Simulation summary

## La₂PdAl₂ in C2/m
r2SCAN results
ε_2 at 0.5 eV excluding the intraband (Drude) term: 69
ε_2 at 0.75 eV excluding the intraband (Drude) term: 57
ε_2 at 1 eV excluding the intraband (Drude) term: 41
ε_2 at 1.25 eV excluding the intraband (Drude) term: 32
ε_2 at 1.5 eV excluding the intraband (Drude) term: 26
ε_2 at 2 eV excluding the intraband (Drude) term: 22

## Cs2CoO3 in Cmce
r2SCAN+U results
Cs 5p orbital occupancy per atom: 5.9
VBM-referenced center of mass of the occupied Cs 5p partial DOS: -7.34 eV
Co 3d orbital occupancy per atom: 6.8
VBM-referenced center of mass of the occupied Co 3d partial DOS: -4.70 eV
O 2p orbital occupancy per atom: 5.1
VBM-referenced center of mass of the occupied O 2p partial DOS: -1.87 eV

## Ni₆Cu₅Zn in Immm
r2SCAN results
ω_p: 5.42 eV
rms Fermi velocity ⟨v_F²⟩^(1/2): 4.07 ×10⁵ m/s
electrical resistivity times electron MFP: 7.91 ×10⁻¹⁶ Ω m²
minimum plasma energy ħω_p: 5.34 eV
maximum plasma frequency: 5.55 eV
ρ × λ (best axis): 7.34 ×10⁻¹⁶ Ω m²

## Zr5TiIn6 in Immm
r2SCAN results
N(E_F): 0.58 per eV per atom

## ReOF₃ in P4₂/mnm
r2SCAN+rVV10 results
N(E_F): 0.25 per eV per atom

## C₃₆H₃₆N₂Si₂ in P1̄
r2SCAN+rVV10 results
Pugh ratio (K/G): 3.20
P-wave velocity V_P: 3.69 km/s
transverse acoustic velocity: 1.73 km/s
Debye-averaged speed of sound: 1.95 km/s
Debye temperature (Θ_D): 271 K
amorphous limit of the lattice thermal conductivity: 0.87 W m-1 K-1

## Ca₃In₂(SeO₃)₆ in R3̄c
r2SCAN+SOC results
electronic band gap at the r2SCAN+SOC level: 4.29 eV

## Ca₂Zn₄Ga₃Si in P4̄m2
r2SCAN results
maximum ρλ over the transport axes: 21.4 ×10⁻¹⁶ Ω m²

## SrRu₂Ga₂B in P4/mmm
r2SCAN results
mean atomic volume: 17 Å³ per atom

## Ba₄ZnTiTa₂O₁₂ in I4₁/amd
r2SCAN results
avg. Bader vol. (Ba): 21.0 Å^3
avg. Bader vol. (Zn): 8.8 Å^3
avg. Bader vol. (Ti): 7.0 Å^3
avg. Bader vol. (Ta): 8.9 Å^3
avg. Bader vol. (O): 12.6 Å^3

## Co₃Ga in Immm
r2SCAN results
ε_2 at 0.5 eV excluding the intraband (Drude) term: 40
ε_2 at 0.75 eV excluding the intraband (Drude) term: 27
ε_2 at 1 eV excluding the intraband (Drude) term: 23
ε_2 at 1.25 eV excluding the intraband (Drude) term: 23
ε_2 at 1.5 eV excluding the intraband (Drude) term: 18
ε_2 at 2 eV excluding the intraband (Drude) term: 14

## AlTi3N4 in Pm-3m
r2SCAN results
real relative permittivity (n² − k²) at 633 nm: -5.3
absorptive part ε_2 of the complex permittivity for 633 nm light: 2.1

## Pd5Cu6Zn in Immm
r2SCAN results
nearest-neighbour bond length d(Pd–Cu): 2.56 Å
nearest-neighbour bond length d(Cu–Zn): 2.63 Å

## BaPt₄In₆ in I4̄2m
r2SCAN results
mean atomic volume: 23 Å³ per atom

## Rb2Ce2MgSe6 in C2/m
r2SCAN+SOC results
energy separation of the spin-split valence bands: 0.00 meV
VB spin-splitting coefficient α: 0.00 eV Å
conduction band spin-splitting energy: 0.00 meV
conduction-band spin-splitting coefficient α: 0.00 eV Å

## ZnPt₂Se₃ in P3̄m1
r2SCAN results
unscreened Drude plasma frequency ħω_p: 1.67 eV
lowest of the three principal unscreened plasma energies: 1.24 eV
lowest plasmon frequency: 20.28 eV
solar absorptance of an opaque sample: 50 %
visible light transmission (VLT) through a 10 nm film: 23 %
width of the energy range where the principal components of Re ε differ in sign: 0.00 eV

## Y6Cu2Al in Immm
r2SCAN results
Y 4d contribution to N(E_F) in states per eV per Y atom: 0.86
Cu 3d contribution to N(E_F) in states per eV per Cu atom: 0.078
Al 3p contribution to N(E_F) in states per eV per Al atom: 0.27

## Fe₅SiC in Cmc2₁
r2SCAN results
maximum ρλ over the transport axes: 32.1 ×10⁻¹⁶ Ω m²
transport spin polarization: 46 %

## Pb₂Ge(SeO₃)₄ in P2₁/c
r2SCAN results
enthalpy of formation: -1.1 eV per atom

## Na₃AcNp₂Te₆ in C2/m
r2SCAN+rVV10 results
energy above hull (E_hull): 3 meV/atom
cohesive energy (E_coh): 4.11 eV per atom
density: 6.26 g/cc
ΔH_f (incl. SOC): -1.398 eV per atom

## BiCrO₃ in P2₁/c
r2SCAN+U results
enthalpy of formation: -1.8 eV per atom

## Ta2C in P-31m
r2SCAN results
N(E_F): 0.32 per eV per atom

## RbSrSbCl₆ in P312
r2SCAN+rVV10 results
energy above hull (E_hull): 70 meV/atom
cohesive energy (E_coh): 3.43 eV per atom
density: 2.75 g/cc
ΔH_f (incl. SOC): -1.927 eV per atom

## La₆AsSe₃S₂ in C2/m
r2SCAN+rVV10 results
C46: -13.6 GPa